Compound; Symmetry; Functional; Density [g/cm³]; Energy above competing phases [meV/atom]; Cohesive energy [eV/atom]
KAgBi2Te4; R-3m; r2SCAN+rVV10; 6.84; 16; 2.85